First-principles data

Lu1 O2 Rb1 in P63/mmc, #194, Cu_i[0] defect, periodic cell with 32 atoms
functional: DFT (PBEsol)
calculated widest band gap in the vicinity of the Fermi level: 2.559 eV
calculated gap between the highest occupied and lowest unoccupied levels: 0.000 eV